Computed values

TiZrSnSiO8 (space group P-1) by GGA-PBEsol (remark: doubtful: it includes the strain energy of another functional's geometry) -> mixing energy relative to TiSn2SiO8 and TiZr2SiO8 in the C2/m structure 13.16 meV/atom